| Compound | Symmetry | Functional | Formation energy from the elements [eV per atom] |
|---|---|---|---|
| RhScP | P$\bar{6}$2m, no. 189 | DFT (r2SCAN) | -1.39 |